According to BEEF-vdW, La₄Ag₂As₄SO (Cm) has a harmonic mean of the directional hole effective masses of 0.482 m0.
According to mBEEF, Sc₆AlN₇ (C2/m) has a harmonic mean of the directional hole effective masses of 0.380 m0.